Calculated properties

single Pt atom on unsupported monolayer hexagonal BN with one B vacancy at 4% equibiaxial tensile strain, at the transition state for passing through | r2SCAN+rVV10 | perpendicular distance from the mid-plane of the sheet: 0.00 Å | electrons lost by Pt according to Bader charge analysis: 0.82 e | Hirshfeld atomic spin moment, Pt: 0.48 μ_B | total spin moment of the cell: 1 μ_B | r_min(Pt–N): 1.89 Å | distortion energy of the sheet: 0.66 eV
the reaction CH3NCH2O* → CH3NCH2* + O* on Cu(111) | harmonic transition-state theory on RPBE//rev-vdW-DF2 | log10(k_1/s⁻¹), forward step, T = 200 °C: 7.4 | log10(k_1/s⁻¹), forward step, T = 300 °C: 8.5 | log10(k_1/s⁻¹), forward step, T = 400 °C: 9.3 | log10 of the backward rate constant in site⁻¹ s⁻¹ at 300 °C and unit coverages: 7.1
N(CH₃)₂/NiAl(110) with mixed Al/Ni termination | r2SCAN+rVV10//rev-vdW-DF2 (remark: the same calculation in rev-vdW-DF2 missed its lab check) | ΔE_f (vs. CH₄(g), NH₃(g), H₂(g)): 1.70 eV
the reaction CHCCHCO* → CHCCH* + CO* on Rh(111) | harmonic transition-state theory on rev-vdW-DF2 (remark: this method missed its lab check on barriers) | log10(k_1/s⁻¹), forward step, T = 200 °C: 6.8 | log10(k_1/s⁻¹), forward step, T = 300 °C: 8.1 | log10(k_1/s⁻¹), forward step, T = 400 °C: 9.0 | log10 of the backward rate constant in site⁻¹ s⁻¹ at 300 °C and unit coverages: 0.3 | log10 of the reaction probability per incident gas molecule at 300 °C: 0.0
4H-SiC, chromium-for-silicon substitution, 4H polytype, hexagonal (h) Si site, neutral, 2 unpaired electrons, 1e20 defects/cm³ | PBEsol (partly with r2SCAN force constants) + T-matrix and Boltzmann transport (remark: the same calculation in r2SCAN missed its lab check; leaves out scattering by the defect's spin or reorientation; from a small supercell, whose images affect the defect strongly) | average phonon-defect scattering rate at 2 THz due to the mass difference only: 0.065 ns⁻¹ | average phonon-defect scattering rate at 3 THz due to the mass difference only: 0.38 ns⁻¹ | average phonon-defect scattering rate at 4 THz due to the mass difference only: 1.5 ns⁻¹ | average phonon-defect scattering rate at 6 THz due to the mass difference only: 19 ns⁻¹ | average phonon-defect scattering rate at 8 THz due to the mass difference only: 73 ns⁻¹ | average phonon-defect scattering rate at 12 THz due to the mass difference only: 37 ns⁻¹
the gas-phase dissociative electron attachment e⁻ + CFCl3 → CFCl2⁻ + Cl | CCSD(T)//ωB97X-D3(BJ) (remark: not checked against measurements) | minimum energy thermochemically required for the reaction at 0 K: 1.10 eV
layered hexagonal Zn₀.₆₇Mg₀.₃₃O alloyed with Be (8.33% of the cation sublattice), flat layers imposed, stress-free, one quasi-random Zn28Mg16Be4O48 cell | DFT-LDA (remark: not checked against measurements) | a-axis lattice parameter: 3.339 Å | unit-cell edge c: 4.343 Å
reaction Ni(Me-amd)2(g) → Ni(s) + 2 CH3NC(CH3)NCH2(g) + H2(g), Me-amd: N,N'-dimethylacetamidinate | ωB97M(2) with measured sublimation enthalpies (remark: the same calculation in ωB97M-V missed its lab check) | enthalpy of reaction at 298 K: 2.30 eV
gas-phase reaction CoCl2(tmeda) → CoCl2 + tmeda, tmeda: tetramethylethylenediamine | PBE0-D3(BJ) | Co-L bond length in the reactant (L = leaving ligand, bound through N): 2.127 Å | total Wiberg-Mayer bond order to the leaving ligand: 0.47 | atoms-in-molecules (AIM) charge on the leaving ligand in the reactant: 0.22 e | electronic bond dissociation energy without fragment relaxation: 289 kJ mol⁻¹
[RuF₃(H₂O)₃]⁺(aq), octahedral, triplet | ωB97M-V/SMD//B3LYP-D4 with no outer waters | q_IAO(Ru): 1.87 e | average IAO charge per F ligand: -0.55 e | mean IAO fragment charge per aquo ligand: 0.27 e | IAO partial charge of the most positively charged hydrogen atom: 0.464 e | atomic spin population of ruthenium: 1.65
hexafluorobutadiene adsorbed on bare C54-TiSi2(001), coverage 0.64 per nm², reacted: split into C4F3 (on Si and Ti) and 3 × F (on Ti), 3 C-F bonds opened | rev-vdW-DF2 (remark: not checked against measurements; the thin slab distorts; the surface is metastable, as it has a lower form; other products may be lower) | reactive adsorption energy relative to the gas-phase molecule (negative = exothermic): -8.37 eV
gas-phase electron-impact dissociative ionization e + V(SH)₂ → V(SH)⁺ + SH + 2e | B2GP-PLYP-D3(BJ)//ωB97X-D3(BJ) (remark: not checked against measurements) | minimum energy thermochemically required for the reaction at 0 K: 10.42 eV
gas-phase reaction PbEt4 → PbHEt3 + C2H4 | PBE0-D3(BJ)//ωB97M-V (remark: not checked against measurements) | one-step enthalpy of the transition state relative to the reactants at 298 K: 268.3 kJ mol⁻¹
orthorhombic Pca2₁ HfO₂ with Ce on 12.5% of cation sites, the dopants ordered in consecutive neighbouring cation planes perpendicular to the polar phase's a axis, stress-free, Hf28Ce4O64 cell, single domain, axis 1 the long one and 3 along the polarization as counted from fluorite | DFT (PBEsol) (remark: not checked against measurements) | piezoelectric modulus d33: -3.3 pm/V | piezoelectric modulus d31: -2.2 pm/V | piezoelectric modulus d32: -2.3 pm/V | piezoelectric modulus d15: -2.2 pm/V | piezoelectric modulus d24: 7.9 pm/V | effective piezoelectric coefficient d33,f of a clamped film along c: -4.79 pm/V
β-Si3N4 [P63/m], Be on Si's site, charge -2, no free-carrier scattering, 1e20 defects/cm³, averaged over directions | HSE06 (partly with r2SCAN force constants) + T-matrix and Boltzmann transport (remark: the same calculation in r2SCAN missed its lab check on dopants that give free carriers; the defect's scattering is probably a little low; the change in the bonds probably reaches beyond the atoms calculated; this method makes the pure crystal's conductivity far too high) | κ_lat at room temperature with boundary scattering (L = 20 nm): 21.9 W m⁻¹ K⁻¹ | κ_lat at room temperature with boundary scattering (L = 100 nm): 52.2 W m⁻¹ K⁻¹ | κ_lat at room temperature with boundary scattering (L = 1000 nm): 108 W m⁻¹ K⁻¹
underdense amorphous InGaZnO₄ of density 5.53 g/cm³, O atom (neighbours Ga at 1.80 Å (which has 3 O), Zn at 1.98 Å (4 O), In at 2.20 Å (4 O); 2.89 Å from the defect) at an O vacancy holding one H (charge 0; as H on metal; the missing O was bonded to 1 In, 2 Ga and 1 Zn; nearest metals Ga at 1.8 Å, In at 2.5 Å, Ga at 2.6 Å, Zn at 2.6 Å and Zn at 3.3 Å) | r2SCAN meta-GGA (remark: a learned potential made the glass; it may ionize in a larger cell; this form is never the stable one in HSE06) | s-projected atomic spin population (PAW sphere): 0.005 electrons | p-electron spin moment of the atom within its PAW sphere: 0.050 electrons